Computed values

mBJ gives α-Sr3P2O8 [R-3m] (-0.8% biaxial strain in the (0001) plane) a CBM effective mass of 2.04 m_0.

SevenNet-l3i5 (machine-learned potential) predicts that CuAgIn₂Cl₈ [P-4] (remark: doubtful: it relaxed to a cell whose proportions differ from the given one's by over 8%) has a lowest optical-branch frequency at the BZ center (negative for an imaginary mode) of 25.61 cm⁻¹.